Computed values

| formula | space group | system | functional | remark | substitution energy [eV] |
|---|---|---|---|---|---|
| BAs | - | point defect Ge_B in a sheet, 1 in 16 | GGA-PBEsol | doubtful: it includes the strain energy of another functional's geometry | 0.66 |
| 3R-CaSi₂ | R3̄m, #166 | point defect Ni_Si, under -1.2% of biaxial strain in the (0001) plane, 1 in 32 | GGA-PBEsol | - | 1.11 |
| gamma-Ni₂SiO₄ | - | point defect Ge_Si, 1 in 4 | GGA-PBEsol | - | 2.97 |
| Sn₂Au₇Cs₄ | R3̄m, #166 | point defect In_Au (6-fold site), 1 in 14 | PET-OMat-S (machine-learned potential) | - | 0.60 |
| NiTiSi₂ | P4/mmm, #123 | point defect Ta_Ti, 1 in 8 | revTPSS | doubtful: it includes the strain energy of another functional's geometry | 0.92 |
| ordered Mo₀.₅W₀.₅Se₂ | P6̄m2, #187 | point defect As_Se (next to 3 Mo), 1 in 16 | MACE-MPA-0+D3(BJ) (machine-learned potential) | - | 1.31 |
| Al₆Zn | R3̄m, #166 | point defect Si_Al (site 1 of 3), 1 in 24 | GGA-PBE | - | 0.49 |
| MgCu2Sn | P63/mmc | Bi substituting for Sn, 1 in 6 | MACE-MPA-0 (machine-learned potential) | - | 0.76 |
| Sn₃S₂Se₄ | P3̄m1, #164 | point defect Cl_Se (site 1 of 2), 1 in 16 | rev-vdW-DF2 | - | -0.97 |
| Al₃Ti | C2/m, #12 | point defect Na_Ti, 1 in 8 | GGA-PBE | - | 2.50 |
| gray antimony (Sb) | - | point defect Te_Sb, 1 in 32 | DFT-LDA | doubtful: it includes the strain energy of another functional's geometry | 0.19 |
| InGaSbAs | R3m | Pb substituting for In, 1 in 7 | DFT-LDA | doubtful | 0.78 |
| SnSi₅C₆ | P3m1, #156 | point defect Al_Sn, 1 in 4 | r²SCAN | doubtful: it includes the strain energy of another functional's geometry | -2.57 |
| Na₃SbO₄ | P4̄3n, #218 | point defect Ge_Sb, 1 in 4 | GGA-PBE | doubtful: it includes the strain energy of another functional's geometry | -0.21 |
| A15 IrTi₃ | Pm3̄n, #223 | point defect Pt_Ir, 1 in 8 | DFT-LDA | doubtful: it includes the strain energy of another functional's geometry | -0.40 |
| Tl₃AsO₄ | P6₃, #173 | point defect Si_As, 1 in 4 | SevenNet-l3i5 (machine-learned potential) | - | -3.32 |
| ordered SnS₀.₄Se₀.₆ | C2/m, #12 | point defect As_S, 1 in 6 | GGA-PBE | - | 0.99 |
| FeVB₂ | Amm2, #38 | point defect Cu_Fe, 1 in 7 | GGA-PBE | - | 1.54 |
| AlAgTe₂ | R3̄m, #166 | point defect Sb_Te, 1 in 14 | DFT-LDA | - | 0.89 |
| LiZnN | F-43m | Hg substituting for Li, 1 in 16 | GGA-PBE | - | 5.22 |
| InSc₂N₃ | I4/mmm, #139 | point defect O_N (next to 4 In and 2 Sc), 1 in 15 | SevenNet-0 (machine-learned potential) | - | -2.37 |
| Zr₃N₂ | R3̄c, #167 | point defect C_N, 1 in 12 | GGA-PBEsol | - | 2.29 |
| InGaZnO4 | R3m | Sn substituting for Ga, 1 in 4 | AM05 | doubtful: it includes the strain energy of another functional's geometry | 2.16 |
| Sc3InN4 | C2/m | Sn substituting for In, 1 in 6 | rev-vdW-DF2 | doubtful: it includes the strain energy of another functional's geometry | 0.37 |